Simulation summary

PET-OMat-S (machine-learned potential) predicts that the Mn_Co× defect in Ni6CoMn (P4/mmm) (32-atom supercell, referenced to the pure elements) has a defect formation energy of -0.57 eV.